First-principles data

With r2SCAN and r2SCAN+rVV10, we obtain for hexagonal NaSrAs [P-62m] a largest linear electro-optic coefficient of 2.27 pm/V, a maximum electro-optic figure of merit n³r of 44.6 pm/V and a maximum electro-optic figure of merit n³r/ε (ε along the field) of 2.92 pm/V. With DFT-r2SCAN, we obtain for rhombohedral Pb2ZrTiO6 [R3m] a largest linear electro-optic coefficient of 20.3 pm/V, a maximum electro-optic figure of merit n³r of 303 pm/V and a maximum electro-optic figure of merit n³r/ε (ε along the field) of 7.45 pm/V. Calculations on orthorhombic Ga2Te3 [Imm2] with r2SCAN and r2SCAN+rVV10 yield a largest linear electro-optic coefficient of 13.1 pm/V, a maximum electro-optic figure of merit n³r of 396 pm/V and a maximum electro-optic figure of merit n³r/ε (ε along the field) of 31.3 pm/V. Calculations on monoclinic Ta12MoO33 [C2] with DFT-r2SCAN yield a largest linear electro-optic coefficient of 0.27 pm/V, a maximum electro-optic figure of merit n³r of 2.62 pm/V and a maximum electro-optic figure of merit n³r/ε (ε along the field) of 0.08 pm/V.